A nanosheet of VSnSeS3 was studied in PBE (remark: doubtful: it includes the strain energy of another functional's geometry), where its mixing energy relative to isostructural VSnSe4 and VSnS4 sheets equals -12.48 meV atom⁻¹.